BiLa₄Te₂Se (P2/m) by r2SCAN+rVV10 -> interband ε2 at 3 eV 6.4, interband ε2 at 5 eV 8.8
Hf4AlC2Bi (P-6m2) by r2SCAN meta-GGA -> interband ε2 at 3 eV 11, interband ε2 at 5 eV 11
AlSc (Pbam) by r2SCAN meta-GGA -> interband ε2 at 0.5 eV 38, interband ε2 at 0.75 eV 31, interband ε2 at 1 eV 32, interband ε2 at 1.25 eV 30, interband ε2 at 1.5 eV 28, interband ε2 at 2 eV 22
Ga₃ZnTi₂ (Cmmm) by r2SCAN meta-GGA -> interband ε2 at 3 eV 17, interband ε2 at 5 eV 16
Bi₂AgMgBa (I4̄m2) by r2SCAN+rVV10 -> interband ε2 at 0.5 eV 26, interband ε2 at 0.75 eV 12, interband ε2 at 1 eV 9.6, interband ε2 at 1.25 eV 10, interband ε2 at 1.5 eV 9.3, interband ε2 at 2 eV 9.8
Ca2B5 (C2/c) by r2SCAN meta-GGA -> interband ε2 at 3 eV 5.5, interband ε2 at 5 eV 5.2
PdIrRh₂ (R3̄m) by r2SCAN meta-GGA -> interband ε2 at 3 eV 15, interband ε2 at 5 eV 4.2
Al₂AgV (P4/mmm) by r2SCAN meta-GGA -> interband ε2 at 3 eV 19, interband ε2 at 5 eV 10
Al₃Pt₂Ba (Cmcm) by r2SCAN meta-GGA -> interband ε2 at 0.5 eV 43, interband ε2 at 0.75 eV 45, interband ε2 at 1 eV 42, interband ε2 at 1.25 eV 28, interband ε2 at 1.5 eV 21, interband ε2 at 2 eV 16
CuIrCa₂ (Amm2) by r2SCAN meta-GGA -> interband ε2 at 0.5 eV 64, interband ε2 at 0.75 eV 38, interband ε2 at 1 eV 28, interband ε2 at 1.25 eV 19, interband ε2 at 1.5 eV 17, interband ε2 at 2 eV 16
YSb₂ (C2/m) by r2SCAN+rVV10 -> interband ε2 at 3 eV 16, interband ε2 at 5 eV 9.5
CuNi₂Sc₂ (C2/c) by r2SCAN meta-GGA -> interband ε2 at 3 eV 13, interband ε2 at 5 eV 7.7
Sc4Pd3Sn (R-3m) by r2SCAN meta-GGA -> interband ε2 at 3 eV 7.0, interband ε2 at 5 eV 12
AuCu₂Pt₉ (P4/mmm) by r2SCAN meta-GGA -> interband ε2 at 0.5 eV 122, interband ε2 at 0.75 eV 100, interband ε2 at 1 eV 50, interband ε2 at 1.25 eV 33, interband ε2 at 1.5 eV 27, interband ε2 at 2 eV 21
Zn₆Cu₅Rh (Cmmm) by r2SCAN meta-GGA -> interband ε2 at 3 eV 10, interband ε2 at 5 eV 7.4
Rh₄Sc₃Ca (R3̄m) by r2SCAN meta-GGA -> interband ε2 at 3 eV 6.2, interband ε2 at 5 eV 11
ZnScY (Pnma) by r2SCAN meta-GGA -> interband ε2 at 0.5 eV 54, interband ε2 at 0.75 eV 49, interband ε2 at 1 eV 40, interband ε2 at 1.25 eV 30, interband ε2 at 1.5 eV 23, interband ε2 at 2 eV 16
IrYLa₂Sr (P4/mmm) by r2SCAN meta-GGA -> interband ε2 at 0.5 eV 53, interband ε2 at 0.75 eV 32, interband ε2 at 1 eV 24, interband ε2 at 1.25 eV 22, interband ε2 at 1.5 eV 18, interband ε2 at 2 eV 16
AlIn₅Y₆ (Cmmm) by r2SCAN meta-GGA -> interband ε2 at 3 eV 12, interband ε2 at 5 eV 5.3
Bi₂RhMg₂ (I4₁/amd) by r2SCAN+rVV10 -> interband ε2 at 0.5 eV 89, interband ε2 at 0.75 eV 56, interband ε2 at 1 eV 33, interband ε2 at 1.25 eV 24, interband ε2 at 1.5 eV 20, interband ε2 at 2 eV 20
BiPd₈Ca₃ (R3m) by r2SCAN meta-GGA -> interband ε2 at 0.5 eV 75, interband ε2 at 0.75 eV 47, interband ε2 at 1 eV 31, interband ε2 at 1.25 eV 25, interband ε2 at 1.5 eV 27, interband ε2 at 2 eV 18
ZnAgSrSi₂ (I4̄m2) by r2SCAN meta-GGA -> interband ε2 at 3 eV 17, interband ε2 at 5 eV 7.1
Al₄Au₃Sr₂Si (P4̄m2) by r2SCAN meta-GGA -> interband ε2 at 3 eV 10, interband ε2 at 5 eV 4.9
IrNiBa₂ (R3m) by r2SCAN+rVV10 -> interband ε2 at 3 eV 11, interband ε2 at 5 eV 4.4
Ga₂RhHf₆ (P6̄2m) by r2SCAN meta-GGA -> interband ε2 at 3 eV 16, interband ε2 at 5 eV 10
Nb₃RhS₆ (P1̄) by r2SCAN meta-GGA -> interband ε2 at 3 eV 10, interband ε2 at 5 eV 8.7
Zn₅CuNi₂ (I4/mmm) by r2SCAN meta-GGA -> interband ε2 at 3 eV 18, interband ε2 at 5 eV 8.5
In₅Zr (Cm) by r2SCAN meta-GGA -> interband ε2 at 3 eV 17, interband ε2 at 5 eV 3.8
LaAs2 (Cmce) by r2SCAN+rVV10 -> interband ε2 at 3 eV 8.3, interband ε2 at 5 eV 11
BiRu₂Sc₆ (Immm) by r2SCAN meta-GGA -> interband ε2 at 0.5 eV 52, interband ε2 at 0.75 eV 43, interband ε2 at 1 eV 36, interband ε2 at 1.25 eV 29, interband ε2 at 1.5 eV 26, interband ε2 at 2 eV 19
Au₄PtBa₈ (R3̄m) by r2SCAN meta-GGA -> interband ε2 at 0.5 eV 44, interband ε2 at 0.75 eV 29, interband ε2 at 1 eV 25, interband ε2 at 1.25 eV 23, interband ε2 at 1.5 eV 17, interband ε2 at 2 eV 7.2
Ga₄Ir₃La (P4/mmm) by r2SCAN meta-GGA -> interband ε2 at 0.5 eV 75, interband ε2 at 0.75 eV 41, interband ε2 at 1 eV 30, interband ε2 at 1.25 eV 20, interband ε2 at 1.5 eV 16, interband ε2 at 2 eV 20